Simulation summary

We ran r2SCAN+U on SrFe2(SO3)4 [P2/m] and found that its Fe 3d orbital occupancy per atom is 5.6, its iron 3d band centre (filled states only, valence band top at zero) is -6.28 eV, its S 3p orbital occupancy per atom is 2.1, its sulfur 3p band centre (filled states only, valence band top at zero) is -5.13 eV, its O 2p orbital occupancy per atom is 5.0 and its oxygen 2p band centre (filled states only, valence band top at zero) is -3.58 eV.